{"formula": "rhombohedral KErS2(10-14)/SiO2(100) [P4_12_12] junction", "xc": "r2SCAN+rVV10 with HSE06 band edges", "remark": "4f levels left out", "hole barrier from KErS2 into SiO2 [eV]": 2.55, "electron barrier from SiO2 into KErS2 [eV]": -1.80}
{"formula": "Pnnm RuSb2(101) on P42/mnm SnO2(110)", "xc": "r2SCAN+rVV10 with HSE06 band edges", "hole barrier from RuSb2 into SnO2 [eV]": 2.78, "electron barrier from SnO2 into RuSb2 [eV]": 0.454}
{"formula": "trigonal Ag2BaS2(0001)/trigonal AgScSe2(0001) junction, lattice match 2", "xc": "r2SCAN+rVV10 with HSE06 band edges", "hole barrier from Ag2BaS2 into AgScSe2 [eV]": -0.734, "electron barrier from AgScSe2 into Ag2BaS2 [eV]": -0.0980}
{"formula": "Fd-3m MgRh2O4(110) on F-43m InP(110)", "xc": "r2SCAN+rVV10 with HSE06 band edges", "hole barrier from MgRh2O4 into InP [eV]": -0.806, "electron barrier from InP into MgRh2O4 [eV]": 0.929}
{"formula": "hexagonal BN(0001)/rhombohedral TeO3(0001) junction", "xc": "r2SCAN+rVV10 with HSE06 band edges", "hole barrier from BN into TeO3 [eV]": 2.78, "electron barrier from TeO3 into BN [eV]": 5.15}
{"formula": "orthorhombic GeF2(101)/rhombohedral CdCN2(01-12) junction", "xc": "r2SCAN+rVV10 with HSE06 band edges", "hole barrier from GeF2 into CdCN2 [eV]": -2.00, "electron barrier from CdCN2 into GeF2 [eV]": -0.456}
{"formula": "P4/nmm BaZrN2(001) on Fd-3m CoAl2O4(100)", "xc": "r2SCAN+rVV10 with HSE06 band edges", "hole barrier from BaZrN2 into CoAl2O4 [eV]": 2.10, "electron barrier from CoAl2O4 into BaZrN2 [eV]": -1.00}
{"formula": "orthorhombic TlF(100)/monoclinic Cu2SiS3(010) junction", "xc": "r2SCAN+rVV10 with HSE06 band edges", "hole barrier from TlF into Cu2SiS3 [eV]": 0.0240, "electron barrier from Cu2SiS3 into TlF [eV]": 1.01}
{"formula": "F-43m ZnS(110) on R-3m CuRhO2(10-14)", "xc": "r2SCAN+rVV10 with HSE06 band edges", "hole barrier from ZnS into CuRhO2 [eV]": -0.606, "electron barrier from CuRhO2 into ZnS [eV]": 0.506}
{"formula": "tetragonal Cu2HgGeS4(001)/cubic SrTiO3(100) junction", "xc": "r2SCAN+rVV10 with HSE06 band edges", "hole barrier from Cu2HgGeS4 into SrTiO3 [eV]": 1.45, "electron barrier from SrTiO3 into Cu2HgGeS4 [eV]": -0.807}
{"formula": "orthorhombic PbZrO3(100)/orthorhombic Sc2Te3(001) junction", "xc": "r2SCAN+rVV10 with HSE06 band edges", "hole barrier from PbZrO3 into Sc2Te3 [eV]": -1.47, "electron barrier from Sc2Te3 into PbZrO3 [eV]": 1.74}
{"formula": "tetragonal Ba3SiO5(112)/orthorhombic Sc2S3(001) junction", "xc": "r2SCAN+rVV10 with HSE06 band edges", "hole barrier from Ba3SiO5 into Sc2S3 [eV]": -1.44, "electron barrier from Sc2S3 into Ba3SiO5 [eV]": 1.56}
{"formula": "Fd-3m Si(111) on C2/m Sc2Si2O7(110)", "xc": "r2SCAN+rVV10 with HSE06 band edges", "hole barrier from Si into Sc2Si2O7 [eV]": 4.62, "electron barrier from Sc2Si2O7 into Si [eV]": -0.654}
{"formula": "R-3m KDyS2(10-14) on Fm-3m PbSe(110)", "xc": "r2SCAN+rVV10 with HSE06 band edges", "remark": "4f levels left out", "hole barrier from KDyS2 into PbSe [eV]": -1.26, "electron barrier from PbSe into KDyS2 [eV]": 1.59}
{"formula": "hexagonal MoTe2(0001)/cubic ScN(100) junction", "xc": "r2SCAN+rVV10 with HSE06 band edges", "hole barrier from MoTe2 into ScN [eV]": -0.626, "electron barrier from ScN into MoTe2 [eV]": -0.341}
{"formula": "F-43m ZnSe(110) on Pnma ScAlO3(100)", "xc": "r2SCAN+rVV10 with HSE06 band edges", "hole barrier from ZnSe into ScAlO3 [eV]": 2.57, "electron barrier from ScAlO3 into ZnSe [eV]": -1.63}
{"formula": "rhombohedral LaAlO3(11-20)/tetragonal CaMoO4(001) junction, lattice match 2", "xc": "r2SCAN+rVV10 with HSE06 band edges", "hole barrier from LaAlO3 into CaMoO4 [eV]": 1.40, "electron barrier from CaMoO4 into LaAlO3 [eV]": 1.82}
{"formula": "trigonal La2O3(0001)/cubic ZnS(111)A junction", "xc": "r2SCAN+rVV10 with HSE06 band edges", "hole barrier from La2O3 into ZnS [eV]": -1.77, "electron barrier from ZnS into La2O3 [eV]": 0.102}
{"formula": "F-43m GaSb(100) on Fd-3m Si(100)", "xc": "r2SCAN+rVV10 with HSE06 band edges", "hole barrier from GaSb into Si [eV]": 0.425, "electron barrier from Si into GaSb [eV]": -0.0759, "expt.": "the interface of Si with GaSb: valence band offset 0.05 eV (in size, (110) face, amorphous Si on GaSb(110), staggered gaps, photoemission), conduction band offset 0.49 eV (in size, (110) face, amorphous Si on GaSb(110), staggered gaps, photoemission)"}
{"formula": "P63/mmc MoS2(0001) on P63mc CdS(0001)B, fit 2", "xc": "r2SCAN+rVV10 with HSE06 band edges", "hole barrier from MoS2 into CdS [eV]": -0.0505, "electron barrier from CdS into MoS2 [eV]": -0.796}
{"formula": "monoclinic HfSe3(001)/tetragonal SnO2(100) junction", "xc": "r2SCAN+rVV10 with HSE06 band edges", "hole barrier from HfSe3 into SnO2 [eV]": 3.11, "electron barrier from SnO2 into HfSe3 [eV]": 1.08}
{"formula": "monoclinic Y2SiO5(20-1)/tetragonal AgTaF6(110) junction", "xc": "r2SCAN+rVV10 with HSE06 band edges", "hole barrier from Y2SiO5 into AgTaF6 [eV]": 0.129, "electron barrier from AgTaF6 into Y2SiO5 [eV]": 1.49}
{"formula": "Pn-3m SiC2N4(100) on F-43m YNiBi(110), fit 3", "xc": "r2SCAN+rVV10 with HSE06 band edges", "hole barrier from SiC2N4 into YNiBi [eV]": -2.86, "electron barrier from YNiBi into SiC2N4 [eV]": 2.49}
{"formula": "rhombohedral NaRhO2(10-14)/cubic MgO(100) junction", "xc": "r2SCAN+rVV10 with HSE06 band edges", "hole barrier from NaRhO2 into MgO [eV]": 1.41, "electron barrier from MgO into NaRhO2 [eV]": -2.04}